First-principles data

cesium uranate (Cs2UO4) [I4/mmm, no. 139], (100) slab, 8.7 Å thin film by r²SCAN+D3(BJ)-ATM → ionization potential (IP) 3.6 eV
CaAuSb [P63mc, no. 186], (11-20) slab, 7.0 Å thin film by HSE06 → ionization potential (IP) 4.2 eV
Cd2OS [Cm, no. 8], (010) slab, 5.8 Å thin film by LDA → ionization potential (IP) 5.9 eV
Ga6Te4SeS, neutral tellurium vacancy (V_Te) (site 4 of 4) in a sheet, 60-atom host supercell by HISS (remark: doubtful) → ionization potential (IP) 6.0 eV
Ag2AlBO4 [I-4, no. 82], (100) slab, 4.8 Å thin film by HSE12s → ionization potential (IP) 6.1 eV
GeSiS3 [P21/c, no. 14], 2D sheet, thickness 1 layer by HSE06 → ionization potential (IP) 6.4 eV
NbGaF6, (001) film, about 13 Å thick (on the ordered crystal's own axes), with Br for the outermost F by WC → ionization potential (IP) 7.2 eV
Mg3Se2Te [Cc, no. 9], (010) slab, 19.4 Å thin film by PBEsol → ionization potential (IP) 6.1 eV
IrSF, sheet by r²SCAN+rVV10 (remark: doubtful) → ionization potential (IP) 6.0 eV
Al2SiTe [I-42d, no. 122], (110) slab, 6.3 Å thin film by r2SCAN → ionization potential (IP) 5.2 eV
thallium triiodide (TlI3) [Pnma, no. 62], (010) slab, 12.4 Å thin film by HSE12s → ionization potential (IP) 6.7 eV
CdHg2Zn2Se5 [Imm2, no. 44], (010) slab, 6.3 Å thin film by r2SCAN → ionization potential (IP) 5.5 eV
SrCo4Ge6 [I-42m, no. 121], (001) slab, 8.5 Å thin film by HSE06 → ionization potential (IP) 4.4 eV
Mo3S5Te, 2D sheet by r2SCAN (remark: doubtful) → ionization potential (IP) 5.4 eV
Al2BAs3 [Imm2, no. 44], (010) slab, 17.1 Å thin film by optPBE-vdW → ionization potential (IP) 4.8 eV
CuPtF6 [R-3], (10-10) surface, 7.2 Å film by r2SCAN → ionization potential (IP) 8.4 eV
MgHgS2 [R-3m], (11-20) surface, 7.9 Å film by PBEsol → ionization potential (IP) 6.1 eV
InAl3P2Sb2 [P3m1], (11-20) surface, 4.2 Å film by HISS+SOC → ionization potential (IP) 6.0 eV
HoH3O3 [P63/m, no. 176], (0001) slab, 3.5 Å thin film by PBEsol → ionization potential (IP) 3.7 eV
BaLaNO [Pca21, no. 29], (100) slab, 11.1 Å thin film by optB88-vdW → ionization potential (IP) 1.7 eV
In4P3Sb [R3m, no. 160], (11-20) slab, 10.7 Å thin film by HSE06 → ionization potential (IP) 5.2 eV
Rb2NaMnH6 [P-3m1], (11-20) surface, 11.9 Å film by revTPSS → ionization potential (IP) 1.9 eV
SnSe3 [P21/m], (100) surface, 5.6 Å film by rev-vdW-DF2 → ionization potential (IP) 4.9 eV
Ba2MgF6, (100) surface slab, with a thickness of about 8 Å, orientation given in the ordered crystal's own axes by r2SCAN → ionization potential (IP) 7.6 eV
Ruddlesden–Popper NaLaTiO4, (100) slab, 3.7 Å thin film by r2SCAN → ionization potential (IP) 5.9 eV
In3Al2P3As2 [Imm2, no. 44], (100) slab, 8.2 Å thin film by WC → ionization potential (IP) 5.0 eV
CdZn2O3 [Cc, no. 9], (010) slab, 15.1 Å thin film by r2SCAN → ionization potential (IP) 5.7 eV
Cs4RuO4 [I4/m, no. 87], (001) slab, 11.8 Å thin film by HSE06 (remark: not the ground state) → ionization potential (IP) 2.9 eV
KAgF6 [R-3m], (11-20) surface, 11.5 Å film by LDA → ionization potential (IP) 9.4 eV
NaRhS2 [P-3m1, no. 164], (11-20) slab, 10.8 Å thin film by HSE06 → ionization potential (IP) 5.3 eV
Ga2SiSe [I-42d], (110) surface, 6.0 Å film by r²SCAN+rVV10 → ionization potential (IP) 5.2 eV
Mg2Cd3S3Se2 [R3m], (11-20) surface, 8.3 Å film by r2SCAN → ionization potential (IP) 6.1 eV